At the r2SCAN level, a silver-on-indium substitution (Ag(In)) in ordered In₀.₂₅Al₀.₇₅P [P4̄3m, No. 215] (an ordered alloy) (remark: this charge state isn't settled) shows a d_min(Ag–P), q = +1 of 2.49 angstrom, a displacement of Ag from the lattice site in charge state +1 of 0.01 angstrom, a d_min(Ag–P), q = 0 of 2.45 angstrom and a displacement of Ag from the lattice site in charge state 0 of 0.08 angstrom.